Formula	Space group	Functional	Result
La3Ni6Zn5	Immm	r²SCAN	absorption cross section per unit volume of a small sphere in water from 400 to 700 nm 16 μm²/μm³; absorption cross section per unit volume of a small sphere in water from 700 to 1350 nm 5.2 μm²/μm³
Ta3Fe20B6	Fm-3m	r²SCAN	magnetic moment on the boron atom -0.20 μB